Calculated properties

Sr2SbPSe6, sheet by PET-MAD-S 1.6 (machine-learned potential) (remark: doubtful: the cell and its end members may not have kept one structure) -> alloy formation energy referenced to the corresponding SrSbSe3 and SrPSe3 sheets 8.878 meV per atom